crystal; symmetry; case; method; remark; ionization energy [eV]; lab value
(0001) hexagonal trisodium bismuthide surface; P6₃/mmc; 9.6 Å film; WC; -; 2.82; -
Sn₃ZnO₄; Pmm2; two-dimensional structure, 2 layers; HSE06@PBE; doubtful; 4.42; -
BiSbTe3; C2/m; sheet, 1 layer; PBE+D3(BJ); -; 5.11; -
(0001) corundum-type rhodium sesquioxide surface; -; 7.0 Å film; revTPSS; -; 4.84; -
Si₂Ge₂H; -; two-dimensional structure, with Cl for the outermost H; HSE06@PBE; -; 6.23; -
antimony(III) sulfide (Sb₂S₃); R3̄m; two-dimensional structure, 3 layers; PBE+D3; -; 5.61; -
(100) anatase hafnium dioxide surface; -; 4.0 Å film; r²SCAN; -; 7.42; -
antimonyl bromide (SbOBr); P4/nmm; two-dimensional structure, 2 layers; r²SCAN+rVV10; -; 6.90; -
(112̄0) anti-CdCl2-type cesium monoxide surface; R3̄m; 4.1 Å film; GGA-PBEsol; -; 2.15; -
(001) clinopyroxene magnesium metagermanate surface; C2/c; 7.6 Å film; PW91; -; 6.40; -
MoSeTe; P3̄m1; two-dimensional structure, 4 layers; r²SCAN; -; 5.03; -
(101̄0) hexagonal indium(III) nitride surface; -; 12.4 Å film; rSCAN; -; 5.38; -
(110) B1 table salt surface; -; 4.0 Å film; PBE+D3; -; 6.56; NaCl (Fm-3m): ionisation energy 9 eV
Cs2PdF6; Fm-3m; (110) surface, 6.3 Å film; r²SCAN; -; 7.54; -
monoclinic germanium monoarsenide; -; two-dimensional structure, 2 layers; r²SCAN+D3(BJ); -; 5.08; -
(010) Pb₃Cd₂Se₅ surface; C2/m; 12.0 Å film; DFT-LDA; -; 4.86; -
magnesium metasilicate (MgSiO₃); C2/m; (100)-oriented surface, 18.8 Å film; LAK; -; 8.13; -
rock-salt PbSe; Fm-3m; (001) surface, 9.3 Å film; HSE; -; 4.68; -
B2NP; R3m; (11-20) surface, 5.8 Å film; GGA-PBEsol; -; 5.36; -
(110) beta-YDS surface; -; 16.1 Å film; HSE06@PBE; -; 7.70; -
monoclinic indium(II) selenide; C2/m; two-dimensional structure, 4 layers; LAK; -; 5.71; -
(001) rock-salt lutetium mononitride surface; -; 14.1 Å film; GGA-PBEsol; -; 3.38; -
(112̄0) hexagonal cadmium(II) telluride surface; -; 4.7 Å film; HSE06@PBE; -; 6.04; CdTe (F-43m): ionisation energy 5.78 eV
α-cristobalite SiO2; P43212; (001) surface, 8.8 Å film; GGA-PBE; -; 8.09; SiO2 (amorphous): ionisation energy 9.4 eV
Al3Sb2P; Cmc21; (110) surface, 12.5 Å film; GGA-PBE; -; 5.14; -
(112̄0) ScCuS₂ surface; P3m1; 5.6 Å film; GGA-PBE; -; 4.91; -
(110) rock-salt strontium monotelluride surface; -; 11.7 Å film; GGA-PBEsol; -; 4.04; -
CdHg4Se5; I-4m2; (100) surface, 4.4 Å film; AM05; -; 5.54; -
(112̄0) NaSbSeTe surface; R3m; 8.4 Å film; HSE06@PBE; -; 4.74; -
zirconium oxide (ZrO₂); -; film with its surfaces parallel to the (100) planes, about 8 Å thick, with S for the outermost O; PBE0@PBE; -; 7.54; -
Ga2Al2C3; R-3m; (11-20) surface, 5.0 Å film; GGA-PBE; -; 4.71; -
bismuth(III) telluride (Bi₂Te₃); R3̄m; two-dimensional structure, 2 layers; r²SCAN+rVV10; -; 5.12; Bi2Te3 (R-3m): ionisation energy 5.3 eV (photoemission threshold)